{"formula": "Mg6La2Ge3", "case": "film, in (10-10) orientation,, around 7 Å in thickness, indices relative to the ordered structure's axes, outermost Ge exchanged for Sn", "xc": "DFT (PBEsol)", "density of states within about 0.2 eV of the Fermi level [states/eV per atom]": 0.549}
{"formula": "Y3AsS2", "sg": "P-3m1", "case": "(11-20) surface, 5.9 Å thick layer", "xc": "hybrid DFT (HSE06)", "density of states within about 0.2 eV of the Fermi level [states/eV per atom]": 0.280}
{"formula": "TaNb11", "sg": "Immm", "case": "(001) surface, 9.8 Å thick layer", "xc": "r2SCAN+SOC", "density of states within about 0.2 eV of the Fermi level [states/eV per atom]": 0.892}
{"formula": "Zr3Ta2C5", "sg": "C2/m", "case": "(100) surface, 9.3 Å thick layer", "xc": "HSEsol", "density of states within about 0.2 eV of the Fermi level [states/eV per atom]": 0.345}